| formula | system | functional | remark | chain tilt with respect to the substrate normal [degrees] |
|---|---|---|---|---|
| clean TiC(100) surface | ordered monolayer of the thiol C12H26S (R-SH → RS* + ½ H2, R = dodecyl), molecular coverage 3.57 nm⁻², 1 per periodic cell | rev-vdW-DF2 | this kind of calculation missed its lab check; such tilts were far too large | 53 |
| Ru(0001) (clean surface) | ordered monolayer of the carboxylic acid C19H38O2 (R-COOH → RCOO* + ½ H2, R = octadecyl), molecular coverage 3.97 nm⁻², 1 per periodic cell | rev-vdW-DF2 | this kind of calculation missed its lab check; such tilts were far too large | 47 |